Simulation summary

At the PET-OMAD-S (machine-learned potential) level, neutral Ag on the Cd site (Ag_Cd) in intermetallic AgCd (Pm-3m) (32-site supercell, μ_Ag at the Ag-rich limit) shows a formation enthalpy of 0.04 eV.
At the rev-vdW-DF2 level, a neutral Te vacancy (V_Te) (site 6 of 7) in W2Mo2STe7 (Pm) (24-atom supercell, referenced to the pure elements) shows a formation enthalpy of 2.60 eV.